Calculated properties

1. reaction MoH2Cp2* → MoH2(cyclo[CCHCHCHCH])(Cp)* + H* on Mo(321) precovered with 10.8 H per nm², 1.67 nm² cell: harmonic transition-state theory on rev-vdW-DF2 (remark: this method missed its lab check on clean surfaces' barriers; may be too fast, as any rise to the separated fragments isn't counted) decadic logarithm of the reactive sticking coefficient at 300 °C in the absence of blocking by the layer 0.0
2. dissociation step *RuCl2(CO)3 → *RuCl2(CO)2 + *CO on Zn/Ru(0001) with 15.7 Zn atoms per nm² already on the surface, 1.02 nm² cell: harmonic transition-state theory on optB88-vdW//rev-vdW-DF2 (remark: the same calculation in rev-vdW-DF2 missed its lab check on clean surfaces' barriers; may be too fast, as any rise to the separated fragments isn't counted) log10 of the reactive sticking coefficient at 300 °C 0.0
3. HCOOH* decomposition to COOH* and H* on the (211) face of iridium carrying 1.6 acetylacetonate groups per square nanometer, 1.82 nm² cell, acac: acetylacetonate: harmonic transition-state theory on optB88-vdW//rev-vdW-DF2 (remark: the same calculation in rev-vdW-DF2 missed its lab check on clean surfaces' barriers; the layer has a lower arrangement that the search missed; counts from the reactant's rearranged layer; the top may be too high, as its layer is in a higher form than the reactant's; the search may have missed a lower arrangement of the layer; any barrier to entering the layer is left out) decadic logarithm of the reactive sticking coefficient at 300 °C in the absence of blocking by the layer 0.0
4. reaction Rh(C2H4)2(Cp)* → Rh(C2H4)(Cp)* + C2H4* on Rh(111) precovered with 7.6 CO per nm², 1.57 nm² cell: harmonic transition-state theory on RPBE//rev-vdW-DF2 (remark: any barrier to entering the layer is left out; may be too fast, as any rise to the separated fragments isn't counted) decadic logarithm of the reactive sticking coefficient at 300 °C in the absence of blocking by the layer -32.7